Computed values

crystal & symmetry & case & method & remark & result \\
\hline
GeSiO$_4$ & Cmmm & N-on-O substitution (NO) (next to 2 Ge and 1 Si), 1 in 16 & HSE06@PBE & - & calculated gap between filled and empty levels 2.651 eV; net spin moment of the cell 1 μB; largest spin moment on one atom 0.289 μB \\
InSb$_3$Se$_2$Te$_4$ & P1 & S-on-Se substitution (SSe) (next to 1 In and 2 Sb), 1 in 6 & r²SCAN+D3(BJ) & doubtful & calculated gap between filled and empty levels 0.139 eV \\